[r2SCAN+U+rVV10] Tl5V3Cl12 (P-62m): DOS at the Fermi level (SOC included) = 0.24 per eV per atom
[r2SCAN] Ca2Pt7AlP3 (I-4m2): DOS at the Fermi level (SOC included) = 0.29 per eV per atom, cohesive energy per atom with spin-orbit coupling (SOC) = 5.13 eV atom⁻¹
[r2SCAN] Ba3YBi2O9 (P-3m1): DOS at the Fermi level (SOC included) = 0.13 per eV per atom
[r2SCAN] HfZr2Rh (P4/mmm): DOS at the Fermi level (SOC included) = 1.02 per eV per atom, cohesive energy per atom with spin-orbit coupling (SOC) = 6.03 eV atom⁻¹
[r2SCAN] Fe4Ni5Pt4 (I4/m): DOS at the Fermi level (SOC included) = 0.51 per eV per atom, cohesive energy per atom with spin-orbit coupling (SOC) = 4.95 eV atom⁻¹
[r2SCAN] Ca2Ni3IrGe4 (P-4m2): DOS at the Fermi level (SOC included) = 0.38 per eV per atom
[r2SCAN] Ni3Sn5Sb (P2/m): DOS at the Fermi level (SOC included) = 0.42 per eV per atom
[r2SCAN] Ca2IrCu (P4/mmm): DOS at the Fermi level (SOC included) = 0.28 per eV per atom, cohesive energy per atom with spin-orbit coupling (SOC) = 3.72 eV atom⁻¹
[r2SCAN] NaTl3Tc2O8 (C2/m): DOS at the Fermi level (SOC included) = 0.14 per eV per atom
[r2SCAN] CaPt5B2 (Immm): DOS at the Fermi level (SOC included) = 0.31 per eV per atom, cohesive energy per atom with spin-orbit coupling (SOC) = 5.55 eV atom⁻¹
[r2SCAN+rVV10] Co2MnTe3 (P2_1/m): DOS at the Fermi level (SOC included) = 0.42 per eV per atom
[r2SCAN] Mg4Bi2N (I4/mmm): DOS at the Fermi level (SOC included) = 0.20 per eV per atom